Calculated properties

With transition-state theory on ωB97M-V//r2SCAN+rVV10 with a CCSD(T) cluster correction, we obtain for the etch step (*O)2Si(OH)2 + HF(g) + HF(g) → (*O)2SiF(OH) + HF(g) + H2O(g) (HF replacing OH, with a second HF as the proton's relay) on α-quartz SiO2(0001) with 9.7 geminal OH groups per nm² (lateral cell area of 1.44 nm²) (remark: r2SCAN+rVV10 missed its lab check on barriers; the products lie above the transition state) a log10 of the rate constant of crossing the barrier in s⁻¹ (from the adsorbed state, 25 °C) of -2.5, a log10 of the rate constant of crossing the barrier in s⁻¹ (from the adsorbed state, 250 °C) of 3.5 and a log10 of the rate constant of crossing the barrier in s⁻¹ (from the adsorbed state, 600 °C) of 6.6.